{"compound": "rhombohedral GaInZnO4", "space_group": "R3m", "system": "boron-on-oxygen substitution (B_O), on the 3a site with 3 Ga neighbours at a mean 1.91 Å", "method": "r2SCAN with HSE06 band edges", "remark": "a lower state may be missing; an unsure finite-size correction; the host's gap may be too narrow; the carriers probably lie mostly on the host's atoms", "(3+/5+) level relative to the valence band maximum [eV]": 1.21, "(3+/5+) level's depth below the conduction band minimum [eV]": 1.82}
{"compound": "4H-SiC", "space_group": "P63mc", "system": "vanadium (V, which isn't a vacancy) on Si's site, on the quasi-cubic site of Si, net spin 1 μB at charge 0 and 2 μB at charge -1", "method": "DD-r2SCAN", "(-/0) level relative to the valence band maximum [eV]": 2.04, "(-/0) level's depth below the conduction band minimum [eV]": 1.47}
{"compound": "orthorhombic GeAsSe", "space_group": "Pnna", "system": "phosphorus interstitial defect (P_i)", "method": "G₀W₀@r2SCAN + r2SCAN+rVV10 relaxation energies", "remark": "a lower state may be missing; a charge may not be stable; not converged with the cell's size; not checked against measurements", "(0/+) level relative to the valence band maximum [eV]": 0.86}
{"compound": "Ru atom dissolved interstitially in amorphous SiBCN with 8% H content", "system": "mean over cells' lowest sites", "method": "DD-PBE0 on r2SCAN geometries", "remark": "not checked against measurements; the glass is a bond-switching model; the guest binds to a flaw of the glass in some cells; charge or spin leaves the guest in some cells", "(2+/3+) level relative to the valence band maximum [eV]": 0.79, "(+/2+) level relative to the valence band maximum [eV]": 1.37, "(0/+) level relative to the valence band maximum [eV]": 1.68}
{"compound": "interstitial O in amorphous In-Ga oxide (In:Ga = 1:5)", "system": "at a site where it rests at charge 0 as a peroxide ion, with O bonded to Ga at 1.88 Å, Ga at 1.96 Å, and O bonded to Ga at 1.87 Å", "method": "DFT-r2SCAN", "remark": "a learned potential made the glass; not checked against measurements, and a related check on crystals missed; one site in one model", "(2-/0) level relative to the valence band maximum [eV]": 0.63}
{"compound": "AlN", "system": "sodium-on-aluminum substitution (Na_Al)", "method": "DD-RSH-CAM", "(2-/-) level relative to the valence band maximum [eV]": 2.53, "(2-/-) level's depth below the conduction band minimum [eV]": 3.87}
{"compound": "C", "space_group": "Fd-3m", "system": "Pb on C's site", "method": "DD-RSH-CAM", "remark": "spin-orbit coupling matters here, and is left out; not converged with the cell's size", "(0/+) level relative to the valence band maximum [eV]": 0.45, "(0/+) level's depth below the conduction band minimum [eV]": 5.11}
{"compound": "S vacancy in freestanding monolayer 1T-HfS2", "method": "rev-vdW-DF2", "remark": "a shallow level, mostly set by the cell's size; depends on the cell's size; such values missed their lab check", "(+/2+) level relative to the valence band maximum [eV]": 0.64, "(+/2+) level's depth below the conduction band minimum [eV]": 0.59, "defect level ε(+2/+1) with respect to the vacuum level [eV]": -5.88, "(0/+) level relative to the valence band maximum [eV]": 0.99, "(0/+) level's depth below the conduction band minimum [eV]": 0.23, "defect level ε(+1/0) with respect to the vacuum level [eV]": -5.53}
{"compound": "GaN", "system": "boron-on-nitrogen substitution (B_N)", "method": "DFT-HSE06", "remark": "the host's gap may be too narrow", "(0/4+) level relative to the valence band maximum [eV]": 1.29, "(0/4+) level's depth below the conduction band minimum [eV]": 1.92, "(-/0) level relative to the valence band maximum [eV]": 1.74, "(-/0) level's depth below the conduction band minimum [eV]": 1.48, "(2-/-) level relative to the valence band maximum [eV]": 2.40, "(2-/-) level's depth below the conduction band minimum [eV]": 0.81}
{"compound": "monoclinic HfO2", "space_group": "P21/c", "system": "cadmium-on-hafnium substitution (Cd_Hf)", "method": "DFT-HSE06", "remark": "the host's gap may be too narrow", "(+/2+) level relative to the valence band maximum [eV]": 0.45, "(+/2+) level's depth below the conduction band minimum [eV]": 5.23, "(0/+) level relative to the valence band maximum [eV]": 0.72, "(0/+) level's depth below the conduction band minimum [eV]": 4.97, "(2-/0) level relative to the valence band maximum [eV]": 1.21, "(2-/0) level's depth below the conduction band minimum [eV]": 4.48}
{"compound": "2H-MoS2", "space_group": "P63/mmc", "system": "Pt on Mo's site", "method": "r2SCAN+rVV10 with HSE06 band edges", "remark": "spin-orbit coupling matters here, and is left out; less sure for a partly filled d or f shell; a charge may not be stable", "(2-/-) level relative to the valence band maximum [eV]": 1.35, "(2-/-) level's depth below the conduction band minimum [eV]": 0.12}
{"compound": "beta-Si3N4", "space_group": "P63/m", "system": "selenium-on-nitrogen substitution (Se_N), on the N site with 3 Si neighbours at a mean 1.74 Å, net spin 0 μB at charge +1 and 1 μB at charge 0, in a metastable form at charge 0", "method": "DFT-r2SCAN", "remark": "one charge is never the lowest (negative U); this method missed its lab check", "(0/+) level relative to the valence band maximum [eV]": 3.86, "(0/+) level's depth below the conduction band minimum [eV]": 1.13}
{"compound": "monoclinic Al7BN8", "space_group": "Cm", "system": "zinc-on-aluminum substitution (Zn_Al), an ordered alloy, on the 4b site with 4 N neighbours at a mean 1.90 Å", "method": "DD-RSH-CAM", "remark": "a charge may not be stable; the carriers may be the host's own; this method missed its lab check", "(3-/-) level relative to the valence band maximum [eV]": 5.66, "(3-/-) level's depth below the conduction band minimum [eV]": 0.25}
{"compound": "added Co atom in a-SiCN:H (H content 39 at.%)", "system": "mean over cells' lowest sites", "method": "DFT-r2SCAN", "remark": "not checked against measurements; the glass is a bond-switching model", "(+/2+) level relative to the valence band maximum [eV]": 0.17, "(0/+) level relative to the valence band maximum [eV]": 1.62, "(-/0) level relative to the valence band maximum [eV]": 2.41}
{"compound": "sinoite (Si2ON2)", "system": "barium-on-silicon substitution (Ba_Si)", "method": "r2SCAN with HSE06 band edges", "remark": "the host's gap may be too narrow; the carriers probably lie mostly on the host's atoms", "(-/0) level relative to the valence band maximum [eV]": 2.00, "(-/0) level's depth below the conduction band minimum [eV]": 4.61, "(2-/-) level relative to the valence band maximum [eV]": 3.04, "(2-/-) level's depth below the conduction band minimum [eV]": 3.58}
{"compound": "rhombohedral YOF", "space_group": "R-3m", "system": "La on Y's site", "method": "r2SCAN with HSE06 band edges", "remark": "the carriers may be the host's own; less sure for a partly filled d or f shell; a charge may not be stable; the host's gap may be too narrow", "(-/0) level relative to the valence band maximum [eV]": 6.08, "(-/0) level's depth below the conduction band minimum [eV]": 0.56}
{"compound": "hafnon (HfSiO4)", "system": "molybdenum-on-silicon substitution (Mo_Si)", "method": "r2SCAN with HSE06 band edges", "remark": "less sure for a partly filled d or f shell; the host's gap may be too narrow", "(+/2+) level relative to the valence band maximum [eV]": 3.00, "(+/2+) level's depth below the conduction band minimum [eV]": 4.25, "(0/+) level relative to the valence band maximum [eV]": 3.78, "(0/+) level's depth below the conduction band minimum [eV]": 3.46, "(-/0) level relative to the valence band maximum [eV]": 5.23, "(-/0) level's depth below the conduction band minimum [eV]": 2.02}
{"compound": "an adatom of F on free-standing monolayer 2H-WSe2", "method": "DFT-HSE06", "remark": "such values missed their lab check", "(0/+) level relative to the valence band maximum [eV]": 0.18, "(0/+) level's depth below the conduction band minimum [eV]": 1.89, "defect level ε(+1/0) with respect to the vacuum level [eV]": -5.29, "(-/0) level relative to the valence band maximum [eV]": 0.73, "(-/0) level's depth below the conduction band minimum [eV]": 1.35, "defect level ε(0/-1) with respect to the vacuum level [eV]": -4.74}
{"compound": "cubic ordered InAs0.25P0.75", "space_group": "P-43m", "system": "tungsten interstitial defect (W_i), an ordered alloy", "method": "r2SCAN+rVV10 with HSE06 band edges", "remark": "a lower state may be missing; spin-orbit coupling matters here, and is left out; less sure for a partly filled d or f shell", "(+/2+) level relative to the valence band maximum [eV]": 0.75, "(+/2+) level's depth below the conduction band minimum [eV]": 0.40, "(0/+) level relative to the valence band maximum [eV]": 1.03, "(0/+) level's depth below the conduction band minimum [eV]": 0.11}
{"compound": "cubic In2O3", "system": "manganese-on-indium substitution (Mn_In), in its lowest form at each charge", "method": "DD-r2SCAN", "remark": "its two charges lie on unlike sites or axes; not checked against measurements", "(0/+) level relative to the valence band maximum [eV]": 2.25, "pressure coefficient of ε(+1/0) − EV [meV/GPa]": 30, "d(EC − ET)/dp, +1/0 level [meV/GPa]": 6}
{"compound": "α-quartz SiO2", "space_group": "P3221", "system": "As on O's site, net spin 0 μB at charge +1 and 1 μB at charge 0", "method": "HISS", "remark": "the spin is unsure; a lower state was found; this method missed its lab check", "(0/+) level relative to the valence band maximum [eV]": 3.14, "(0/+) level's depth below the conduction band minimum [eV]": 5.83}
{"compound": "bixbyite Y2O3", "system": "carbon interstitial defect (C_i)", "method": "r2SCAN with HSE06 band edges", "remark": "a lower state may be missing; the host's gap may be too narrow", "(+/2+) level relative to the valence band maximum [eV]": 3.00, "(+/2+) level's depth below the conduction band minimum [eV]": 2.65, "(2-/-) level relative to the valence band maximum [eV]": 4.67, "(2-/-) level's depth below the conduction band minimum [eV]": 0.98}
{"compound": "a vacancy of Cl in free-standing monolayer BiOCl", "method": "r2SCAN+rVV10", "remark": "one charge is never the lowest in HSE06 (negative U); such values missed their lab check", "(0/+) level relative to the valence band maximum [eV]": 3.09, "(0/+) level's depth below the conduction band minimum [eV]": 0.11, "defect level ε(+1/0) with respect to the vacuum level [eV]": -4.62, "(-/0) level relative to the valence band maximum [eV]": 2.82, "(-/0) level's depth below the conduction band minimum [eV]": 0.37, "defect level ε(0/-1) with respect to the vacuum level [eV]": -4.89}
{"compound": "one O adatom on unsupported puckered single-layer SnSe", "method": "r2SCAN+rVV10", "remark": "the same atoms are lower as another defect; a charge between them is left out, and may be lower; an unsure charge correction; such values missed their lab check", "(0/2+) level relative to the valence band maximum [eV]": -0.24, "(0/2+) level's depth below the conduction band minimum [eV]": 1.63, "defect level ε(+2/0) with respect to the vacuum level [eV]": -4.89}